1. adsorbate-free Co (0001) facet, surface Co atom (bonded to 9 Co, and to O of the adsorbate; 0.1 Å above the adsorbate-free surface's top heavy atom; one of 3 alike) beside reacted MoO2Cl2 (split into ClMoO2 (on Co) and Cl (on Co)), surface coverage 1.19 nm⁻²: RPBE ΔSCF on r2SCAN+rVV10 geometries (remark: its lab check passed, but had no case like this; other products may be lower; about the mean of a spin-split line) Co 2p3/2 binding energy shift relative to the substrate peak -0.23 eV
2. adsorbate-free (111) surface of CoSi2 with Si/Co/Si as its top three atomic layers, surface Co atom (bonded to 7 Si, and to C of the adsorbate; 0.4 Å below the adsorbate-free surface's top heavy atom) beside reacted acetic acid (split into C2H3O (on Co and Si) and OH (on Si)), surface coverage 0.91 nm⁻²: r2SCAN ΔSCF on r2SCAN+rVV10 geometries (remark: its lab check passed, but had no case like this; other products may be lower) Co 2p3/2 binding energy shift relative to the substrate peak 0.40 eV, ΔBE_initial(Co 2p3/2) vs. substrate peak 0.45 eV, screening component of the substrate-referenced cobalt 2p3/2 binding-energy shift -0.05 eV